First-principles data

Q: What does GGA-PBEsol give for monoclinic GeO8Sn2Zn2 (No. 5) (remark: doubtful: the cell and its end members may not have kept one structure)?
A: The excess enthalpy over a mechanical mixture of C2/m Zn2Ge3O8 and C2/m Zn2Sn3O8 is 14.86 meV atom⁻¹.